Simulation summary

compound  space group  system  functional  remark  result
orthorhombic barium phosphide (BaP$_{10}$)  Cmc2$_{1}$, No. 36  Ge replacing P, Wyckoff position 4a (0, 0.41, 0.22)  r2SCAN with HSE06 band edges  -  unpaired electrons (charge +1) 0.00; unpaired electrons (charge 0) 1; unpaired electrons (charge -1) 0.00
orthorhombic gallium vanadium oxide (GaVO$_{4}$)  Cmcm, No. 63  F replacing O, 8f (0, 0.24, 0.03)  r2SCAN with HSE06 band edges  further charges may be stable  unpaired electrons (charge +1) 0.00; unpaired electrons (charge 0) 1
ZnTiF6  R-3  S on F's site  r2SCAN with HSE06 band edges  further charges may be stable  unpaired electrons (charge +3) 0.00; unpaired electrons (charge +1) 0.00; unpaired electrons (charge 0) 1; unpaired electrons (charge -1) 0.00
orthorhombic barium palladium sulfide (BaPdS$_{2}$)  Cmcm, No. 63  F replacing S  r2SCAN+rVV10 with HSE06 band edges  -  unpaired electrons (charge +1) 0.00; unpaired electrons (charge 0) 1; unpaired electrons (charge -1) 0.00
Bi4V2O11  P-1  interstitial V  r2SCAN with HSE06 band edges  further charges may be stable  unpaired electrons (charge +5) 0.00; unpaired electrons (charge +4) 1
orthorhombic tantalum platinum selenide (Ta$_{2}$Pt$_{3}$Se$_{8}$)  Pbam, No. 55  Pt-on-Ta antisite  r2SCAN with HSE06 band edges  -  unpaired electrons (charge +2) 1; unpaired electrons (charge 0) 1; unpaired electrons (charge -1) 0.00
monoclinic GeO$_{5}$Pb$_{3}$  P2$_{1}$, No. 4  C replacing O, Wyckoff position 2a (0.2, 0.54, 0.4)  r2SCAN with HSE06 band edges  -  unpaired electrons (charge +4) 0.00; unpaired electrons (charge +2) 0.00; unpaired electrons (charge 0) 0.00; unpaired electrons (charge -1) 1; unpaired electrons (charge -2) 0.00
orthorhombic Sc$_{2}$Se$_{2}$Te  Immm, No. 71  Se self-interstitial  r2SCAN+rVV10 with HSE06 band edges  further charges may be stable  unpaired electrons (charge 0) 0.00; unpaired electrons (charge -1) 1; unpaired electrons (charge -2) 0.00
tetragonal indium aluminum antimonide (In$_{2}$AlSb$_{3}$)  I$\bar{4}$m2, No. 119  Sb-on-Al antisite  r2SCAN+rVV10 with HSE06 band edges  -  unpaired electrons (charge +2) 0.00; unpaired electrons (charge +1) 1; unpaired electrons (charge 0) 0.00
hexagonal MoS$_{4}$Se$_{2}$W$_{2}$  P$\bar{6}$m2, No. 187  Re replacing W  r2SCAN+rVV10 with HSE06 band edges  further charges may be stable  unpaired electrons (charge +1) 0.00; unpaired electrons (charge 0) 1
monoclinic Al$_{2}$CaO$_{6}$Si  Cc, No. 9  N replacing O, Wyckoff position 4a (0.4, 0.09, 0.63)  r2SCAN with HSE06 band edges  -  unpaired electrons (charge +2) 1; unpaired electrons (charge +1) 0.00; unpaired electrons (charge 0) 1; unpaired electrons (charge -1) 0.00
tetragonal CaGeLi$_{2}$O$_{4}$  I$\bar{4}$2m, No. 121  O vacancy  r2SCAN with HSE06 band edges  further charges may be stable  unpaired electrons (charge +2) 0.00; unpaired electrons (charge +1) 1; unpaired electrons (charge 0) 0.00
3R-MoSSe  -  Se vacancy  r2SCAN+rVV10 with HSE06 band edges  -  unpaired electrons (charge 0) 0.00; unpaired electrons (charge -1) 1; unpaired electrons (charge -2) 2
tetragonal zirconium platinum gallium antimonide (Zr$_{2}$Pt$_{2}$GaSb)  I$\bar{4}$2d, No. 122  Ga vacancy  r2SCAN with HSE06 band edges  further charges may be stable  unpaired electrons (charge 0) 3; unpaired electrons (charge -1) 2; unpaired electrons (charge -2) 1; unpaired electrons (charge -3) 0.00
zinc blende Ge$_{0.5}$Si$_{0.5}$  F$\bar{4}$3m, No. 216  interstitial N atom  r2SCAN with HSE06 band edges  -  unpaired electrons (charge +1) 0.00; unpaired electrons (charge 0) 1; unpaired electrons (charge -1) 0.00
triclinic CaGe$_{2}$O$_{5}$  -  Ca vacancy  r2SCAN with HSE06 band edges  -  unpaired electrons (charge +2) 0.00; unpaired electrons (charge +1) 1; unpaired electrons (charge 0) 0.00; unpaired electrons (charge -1) 1; unpaired electrons (charge -2) 0.00